{"compound": "W-doped Σ3 (111)[1-10] symmetric tilt grain boundary of fcc Ir", "system": "one impurity atom per 0.77 nm²", "method": "r2SCAN meta-GGA", "remark": "not checked against measurements", "free surface segregation energy E_seg (bulk Ir substitutional reference, most stable site on either fracture surface, exothermic negative) [eV]": -0.36}